Calculated properties

zincblende SiGe, Cu_Si defect, 1-in-27 replacement by r2SCAN → a-axis length 5.542 Å, average distance from the dopant site to its 4 nearest neighbors 2.360 Å, change in cell volume per atom -0.183 %
Sc6PdSi2 (P31m) by r2SCAN (remark: doubtful: the cell's symmetry or starting geometry may have kept it from a lower structure) → a-axis length 7.345 Å, c-axis lattice parameter 3.946 Å
fergusonite lutetium niobate (C2/c, #15), Pt_Lu defect, 1-in-4 replacement by HSE06 → a-axis length 6.908 Å, b 10.97 Å, c-axis lattice parameter 4.983 Å, average distance from the dopant site to its 8 nearest neighbors 2.385 Å, change in cell volume per atom -0.207 %
orthorhombic Ba2Pd3AgIn4 (C222, #21), Pb_In defect (site 2 of 3), 1-in-12 replacement by r2SCAN → a-axis length 6.888 Å, b 6.967 Å, c-axis lattice parameter 10.57 Å, average distance from the dopant site to its 4 nearest neighbors 2.820 Å, change in cell volume per atom 0.446 %
monoclinic SnGeSe4 (Pc, #7) by HSE06 → a-axis length 6.571 Å, b 8.711 Å, c-axis lattice parameter 6.570 Å
Ti10Sn7 (P-31m) by r2SCAN → a-axis length 8.197 Å, c-axis lattice parameter 5.580 Å
Mn3Ga2Al2, slab model of the (100) surface, approximately 8 Å thick, indexed in the unit cell of the ordered structure by PBEsol → a-axis length 3.658 Å, b 6.200 Å, average distance from each atom to its closest neighbor 2.515 Å, out-of-plane distance between the outermost atoms 6.974 Å
rhombohedral titanium(III) sulfide (R-3, #148), Cl_S defect, 1-in-18 replacement by r2SCAN → a-axis length 5.961 Å, c-axis lattice parameter 17.33 Å, average distance from the dopant site to its 4 nearest neighbors 2.619 Å, change in cell volume per atom 0.492 %